AgGaOSe (Pm) by GGA-PBEsol => formation energy -0.6 eV per atom
ZrSi2O6 (C2) by HSE03 => calculated smallest direct gap 6.759 eV